Within DFT-HSE06, a neutral N-on-Ag antisite in Mn3AgN in P-4m2 (30-atom cell) is found to have an average DOS within approximately ±0.4 eV of the Fermi level of 0.272 states/eV per atom, a spin polarisation in the vicinity of the Fermi level of -4.48 %, a net spin magnetic moment per cell of 0.305 Bohr magnetons and a largest on-site spin moment of 3.863 Bohr magnetons.

the beryllium yttrium chromium sulfide BeY3CrS7 in No. 173 was studied in rVV10 (remark: not the ground state), where its largest on-site spin moment equals 2.811 Bohr magnetons.

Within DFT-PBEsol, neutral antisite Sc on the Au sublattice (ScAu) (4-fold site) in intermetallic SrMg2ScAu4 in No. 166 (32-site supercell) is found to have an average DOS within approximately ±0.4 eV of the Fermi level of 0.581 states/eV per atom.

Ga2SSe2 in No. 8 was studied in PET-OMat-S+D3(BJ) (machine-learned potential), where its G_Hill equals 24.65 GPa, its VRH-averaged elastic modulus E equals 60.15 GPa, its νH equals 0.220, its longitudinal wave velocity of the polycrystalline aggregate equals 3.839 km/s, its polycrystalline transverse sound velocity equals 2.300 km/s and its Debye temperature from elastic wave velocities equals 264.6 K.